crystal, case, functional, remark, result
alpha-cristobalite SiO₂ (101) surface carrying 4.9 × 10¹⁴ single silanols/cm², "band of the Si-O stretch of OH bonded to Si (mixed with the motion of the slab's own bonds; one mode per cell) at the reacting site before the step O-HfCl3* + MeOH → O-HfCl2(OMe)* + HCl (earlier: HfCl4 binds at O-H and loses Cl as HCl), slab model with a cell area of 1.6 nm²", r²SCAN+rVV10, not checked against measurements, surface-normal component of the infrared intensity per cell 10 km/mol
β-Si₃N₄(0001) with surface densities of 6.0 nm⁻² for NH₂ and 6.0 nm⁻² for NH, "band of the rock of NH2 bonded to N (mixed with the bend of NH bonded to Mo and N; wag of NH2 bonded to two Si; one mode per cell) at the reacting site after the step N-MoF5* + N2H4 → N-MoF4(NHNH2)* + HF (earlier: MoF6 binds at N-H and loses F as HF; one surface proton had also moved), slab model with a cell area of 1.5 nm²", DFT-PBEsol, "not checked against measurements; the product may have lower forms; rough, from few k-points", IR intensity per cell summed over both in-plane directions 2.4 km/mol